Calculated properties

- excess hole in strained MgO (ε = 0%, −1%): our DFT code (PBEsol+U) energy gain upon self-trapping 0.232 eV, hopping barrier 0.353 eV, optical depth of the trap 1.83 eV
- h⁺ in HfSiO₄ (zircon structure) at −1% and 0% strain: VASP (tuned hybrid, single points) energy gain upon self-trapping 0.406 eV, hopping barrier 0.268 eV, optical depth of the trap 2.00 eV
- excess hole in strained corundum-type Al₂O₃ (ε = 0%, −1.2%): our DFT code (PBEsol with a tuned U) energy gain upon self-trapping 0.614 eV, hopping barrier 0.512 eV, optical depth of the trap 2.58 eV
- excess hole in strained corundum-type Ga₂O₃ (ε = +1.2%, 0%): HSE with exact exchange tuned to Koopmans' condition for each design energy gain upon self-trapping 0.722 eV, hopping barrier 0.106 eV, optical depth of the trap 2.31 eV, residual energy E_res once the hole has left 0.000 eV